Within PBEsol, FeCo3Pt (P2_1/m, monoclinic) (-1.5% biaxial strain in the (001) plane) is found to have a D(E) averaged from about 0.2 eV below to about 0.2 eV above EF of 0.980 states/eV per atom, a spin polarization around the Fermi energy of -53.94 %, a highest spin magnetic moment among all atomic sites of 2.642 Bohr magnetons, a ΔE vs. the undeformed cell of 5.683 meV/atom and a mean in-plane stress (negative in compression) of -5.217 GPa.
Within MACE-MPA-0 (machine-learned potential), Na5CuO2Te (P4/mmm, tetragonal) (+2.4% shear strain between [100] and [001]) is found to have a ΔE vs. the undeformed cell of 0.433 meV/atom and a shear stress of 0.265 GPa.
Within EAM (force field), ZrCu8 (I4/mmm, tetragonal) is found to have a frequency of the lowest Γ-point optical mode (negative values denote imaginary frequencies) of 93.97 cm^-1.
Within EAM (force field), cubic TiAl3 (-1% uniaxial strain along [110]) is found to have a ΔE vs. the undeformed cell of 0.864 meV/atom and a tension-positive uniaxial stress of -1.701 GPa.
La2YBiTe2 (Imm2, orthorhombic) (-1.2% uniaxial strain along [001]) was studied in HSE12, where its volume per atom equals 32.8 Å^3/atom.
C6H8As2 (P2_1/c, monoclinic) (at 4 GPa) was studied in rVV10, where its me* equals 0.47 m_0.
Within MACE-MPA-0 (machine-learned potential), CoNi2Ge4 (C2/m, monoclinic) (remark: without LO-TO splitting) is found to have a highest phonon wavenumber at q = 0 (without LO–TO splitting) of 245 cm^-1.
Ru8Ag (I4/mmm, tetragonal) was studied in MACE-MPA-0 (machine-learned potential), where its compression modulus equals 236 GPa.
hexagonal VSi2 was studied in optB88-vdW, where its calculated bandgap energy equals 0.00 eV. Experiment gives it a band gap of 0 eV (a metal, no gap).
Ga5Al3P8 (R3m, rhombohedral) was studied in PBEsol, where its volume per atom equals 20.2 Å^3/atom.
Sc2YS (R-3m, rhombohedral) was studied in r2SCAN, where its volume per atom equals 24.0 Å^3/atom.
Within HSE06, Ca3Fe2PbO9 (P-3m1, trigonal) (on the lattice of Ba3Fe2PbO9) is found to have a calculated bandgap energy of 0.00 eV.